DFT results

Pb$_3$Li$_{13}$ (R$\bar{3}$m) | r2SCAN | V/N: 19.0 Å^3/atom
MoGa3 (I4/mmm) | r2SCAN | total magnetic moment per atom: 0.00 μB/atom
VSeS3 (P-1) | r2SCAN+rVV10 | volumetric mass density: 3.53 g/cm^3 | energy above the lowest-energy combination of other phases: 26 meV/atom | cohesion energy: 4.00 eV atom⁻¹
TlOBr (R-3m) | HSE06 | calculated direct gap E$_g$^dir: 1.24 eV
In$_2$BaSe$_4$ (Pnma) | a learned potential, on a structure that the potential relaxed and DFT didn't | equilibrium volume V$_0$ from ML force field relaxation only (no DFT relaxation): 26.13 Å^3/atom | E$_f$ (MLIP energy and geometry, not DFT-relaxed): -1.189 eV atom⁻¹ | ML-potential decomposition energy (negative if stable, structure relaxed by the potential and not by DFT): 66 meV/atom
CsRbO$_2$C$_2$N$_2$ (Pma2) | HSE06 | calculated direct gap E$_g$^dir: 6.10 eV | calculated E$_{gap}$ with SO coupling: 6.10 eV
K2Dy3O(BO3)3 (Cm) | PBEsol | V/N: 12.9 Å^3/atom
Li4Pb2Si3O12 (R-3c) | r2SCAN | maximum eigenvalue of the hole effective-mass tensor: 7.19 m₀ | vertical energy spacing from the valence band edge to the next band below: 0.12 eV | smallest vertical gap to the next band up among states near the conduction band edge: 0.44 eV | minimum VB1–VB2 splitting over states near the VBM: 0.07 eV | energy separation between the CBM and the opposite-spin conduction band edge: 0.00 eV | energy separation between the VBM and the opposite-spin valence band edge: 0.00 eV
LiSbS$_2$ (Cc) | HSE06 | total magnetic moment per atom: 0.00 μB/atom
Cs2ZrO3 (Cmcm) | r2SCAN+rVV10 (remark: without LO-TO splitting) | highest-frequency Γ mode without LO–TO splitting: 708 1/cm
Zn$_2$SrF$_6$ (P$\bar{3}$1m) | r2SCAN | total magnetic moment per atom: 0.00 μB/atom
ThAl2 (P6/mmm) | PBEsol | volumetric mass density: 6.95 g/cm^3 | DOS at the Fermi level: 0.20 per eV per atom; vs observed: density 6.85 g/cm³ (AlB2 type, powder, X-ray density)